DFT results

At the r2SCAN meta-GGA level, Mo$_{3}$CrB$_{4}$ [Cm, no. 8] shows a heat of formation of -0.4 eV/atom.
At the HSE06 hybrid DFT level, the (100) In$_{2}$PtRhBa surface [P4/nmm, no. 129] (film thickness 4.6 Å) shows a calculated energy gap of 0.0 eV.
According to HSE06 hybrid DFT, Y2AuZn3Ga4 [C222] has a near-Fermi-level density of states (DOS, window half-width ≈ 0.4 eV) of 0.276 states/eV per atom.
According to HISS, the (101) Ir$_{2}$RuW$_{3}$ surface [P4/mmm, no. 123] (film thickness 10.7 Å) has a near-Fermi-level density of states (DOS, window half-width ≈ 0.2 eV) of 0.624 states/eV per atom.